Simulation summary

Task: estimate the r2SCAN result for In3GaP4 [P-43m].
Answer: highest principal lattice thermal conductivity (LTC) at 300 K from an r2SCAN phonon BTE calculation 48.95 W m⁻¹ K⁻¹

Q: What does r2SCAN give for AsNThZn [P4/nmm, No. 129] (temperature: 300, grain: 20)?
A: The highest principal lattice thermal conductivity (LTC) at 300 K from an r2SCAN phonon BTE calculation is 10.82 W m⁻¹ K⁻¹, the κL (avg., isotopically pure, 300 K, r2SCAN-BTE) is 8.03 W m⁻¹ K⁻¹, the four-phonon scattering rate of heat-carrying phonons normalized to their total rate at 300 K (Boltzmann equation, r2SCAN functional) is 8.0 %, the phonon mean free path at 50% cumulative lattice thermal conductivity at 300 K (BTE, r2SCAN) is 21.7 nm, the lattice contribution to the thermal conductivity along a at 300 K (Boltzmann transport, r2SCAN functional) is 10.82 W m⁻¹ K⁻¹ and the κL along b at 300 K (r2SCAN, phonon BTE) is 10.82 W m⁻¹ K⁻¹.

Q: What does r2SCAN give for hexagonal La2O2S (temperature: 300)?
A: The highest principal lattice thermal conductivity (LTC) at 300 K from an r2SCAN phonon BTE calculation is 11.66 W m⁻¹ K⁻¹, the κL (avg., isotopically pure, 300 K, r2SCAN-BTE) is 10.66 W m⁻¹ K⁻¹, the four-phonon scattering rate of heat-carrying phonons normalized to their total rate at 300 K (Boltzmann equation, r2SCAN functional) is 4.0 %, the phonon mean free path at 50% cumulative lattice thermal conductivity at 300 K (BTE, r2SCAN) is 74.2 nm, the lattice contribution to the thermal conductivity along a at 300 K (Boltzmann transport, r2SCAN functional) is 11.66 W m⁻¹ K⁻¹ and the κL along b at 300 K (r2SCAN, phonon BTE) is 11.66 W m⁻¹ K⁻¹.
In experiments on La2O2S (P-3m1), the thermal conductivity is 0.05 W/(cm K), or 5 W/(m K) (hexagonal, single crystal).

Q: What does r2SCAN give for O3SrZn2 [Cmc21, No. 36] (temperature: 300)?
A: The highest principal lattice thermal conductivity (LTC) at 300 K from an r2SCAN phonon BTE calculation is 5.28 W m⁻¹ K⁻¹, the κL (avg., isotopically pure, 300 K, r2SCAN-BTE) is 4.50 W m⁻¹ K⁻¹, the four-phonon scattering rate of heat-carrying phonons normalized to their total rate at 300 K (Boltzmann equation, r2SCAN functional) is 9.3 %, the phonon mean free path at 50% cumulative lattice thermal conductivity at 300 K (BTE, r2SCAN) is 15.9 nm, the lattice contribution to the thermal conductivity along a at 300 K (Boltzmann transport, r2SCAN functional) is 3.50 W m⁻¹ K⁻¹ and the κL along b at 300 K (r2SCAN, phonon BTE) is 4.55 W m⁻¹ K⁻¹.

Task: estimate the r²SCAN+rVV10 result for S2Sc2Te [P-3m1, No. 164].
Answer: highest principal lattice thermal conductivity (LTC) at 300 K from an r2SCAN phonon BTE calculation 8.12 W m⁻¹ K⁻¹

Task: estimate the r2SCAN result for In7Te10 [R32, No. 155].
Answer: highest principal lattice thermal conductivity (LTC) at 300 K from an r2SCAN phonon BTE calculation 0.89 W m⁻¹ K⁻¹ and bulk-normalised phonon thermal conductivity κph/κph,bulk at grain size d = 50 nm and T = 300 K (r2SCAN) 46.8 %

Q: What does r2SCAN give for CaHf4N6 [Cmcm]?
A: The highest principal lattice thermal conductivity (LTC) at 300 K from an r2SCAN phonon BTE calculation is 23.09 W m⁻¹ K⁻¹.

Q: What does r²SCAN+rVV10 give for ordered Mg0.2Zn0.8Te [P3m1, No. 156]?
A: The highest principal lattice thermal conductivity (LTC) at 300 K from an r2SCAN phonon BTE calculation is 12.42 W m⁻¹ K⁻¹.

Q: What does r²SCAN+rVV10 give for ordered Mg0.5Cd0.5S [P-4m2, No. 115]?
A: The highest principal lattice thermal conductivity (LTC) at 300 K from an r2SCAN phonon BTE calculation is 12.38 W m⁻¹ K⁻¹.

Q: What does r2SCAN give for La6MoO12 [R-3]?
A: The highest principal lattice thermal conductivity (LTC) at 300 K from an r2SCAN phonon BTE calculation is 3.69 W m⁻¹ K⁻¹.

Q: What does r2SCAN give for ScSe3Sm [Pnma, No. 62] (temperature: 300, grain: 50)?
A: The highest principal lattice thermal conductivity (LTC) at 300 K from an r2SCAN phonon BTE calculation is 1.64 W m⁻¹ K⁻¹, the κL (avg., isotopically pure, 300 K, r2SCAN-BTE) is 1.47 W m⁻¹ K⁻¹, the four-phonon scattering rate of heat-carrying phonons normalized to their total rate at 300 K (Boltzmann equation, r2SCAN functional) is 17.5 %, the phonon mean free path at 50% cumulative lattice thermal conductivity at 300 K (BTE, r2SCAN) is 7.9 nm, the lattice contribution to the thermal conductivity along a at 300 K (Boltzmann transport, r2SCAN functional) is 1.64 W m⁻¹ K⁻¹ and the κL along b at 300 K (r2SCAN, phonon BTE) is 1.36 W m⁻¹ K⁻¹.

Task: estimate the r2SCAN result for YbBr2 [Pnnm].
Answer: highest principal lattice thermal conductivity (LTC) at 300 K from an r2SCAN phonon BTE calculation 1.15 W m⁻¹ K⁻¹